Task: estimate the PBEsol result for trigonal Cd₂Zn₄S₅Te (space group P3, #143).
Answer: me* 0.14 m0